Simulation summary

We ran DFT (PBE) on TiNiSi2 [P4/mmm] (+0.8% uniaxial strain along [001]) and found that its density of states within about 0.2 eV of the Fermi energy is 0.501 states/eV per atom, its mean Fermi speed is 4.157 10⁵ m/s, its energy relative to the unstrained structure is 0.495 meV atom⁻¹ and its applied uniaxial stress (σ > 0 for tension) is 1.495 GPa. We ran DFT (PBEsol) on PtNi4Zn5 [C2/m] (+1.5% uniaxial strain along [100]) and found that its V/N is 12.1 A^3/atom. When In2AlSbAs2 [P3m1] (-1.6% biaxial strain in the (0001) plane) is calculated with DFT (PBEsol), the computed Eg is 0.00 eV. We ran DFT (PBEsol) on WGeSi [Cmcm] and found that its V/N is 14.2 A^3/atom. We ran DFT (PBEsol) on ScInN2 [R-3m] (at 8 GPa) and found that its V/N is 11.5 A^3/atom. We ran DFT (r2SCAN) on Ag10Cu2Sn3Sb [Pm] (-0.8% uniaxial strain along [010]) and found that its cell length a is 6.042 angstrom, its b lattice parameter is 4.670 angstrom, its cell parameter along the c axis is 10.31 angstrom, its ρ_calc is 9.611 g cm⁻³, its mean distance to the closest neighbouring atom is 2.867 angstrom and its d_min(Sn–first shell) is 2.821 angstrom. When BaPbZrNbO6 [Pmmm] is calculated with DFT (r2SCAN), the density of states within about 0.2 eV of the Fermi energy is 0.311 states/eV per atom. When HfSi2O6 [C2] is calculated with DFT (PBEsol), the lowest zone-center optical phonon frequency (negative if imaginary) is 68.62 1/cm, the mean clamped-ion dielectric constant is 2.660 and the static refractive index n(0) averaged over directions is 1.631. We ran PET-MAD-S 1.6 (machine-learned potential) on Cd2Ga3Al3 [P-4m2] and found that its V/N is 18.2 A^3/atom. We ran HSE06@PBE on InGa3Al2N6 [P3m1] and found that its computed Eg is 1.98 eV. We ran DFT (PBE) on cubic perovskite CsSnF3 (remark: doubtful; without LO-TO splitting) and found that its top zone-centre optical mode is 177 1/cm. We ran GFN1-xTB (tight binding) on W2MoVS8 [Pmm2] (-1% biaxial strain in the (010) plane) and found that its V/N is 16.4 A^3/atom.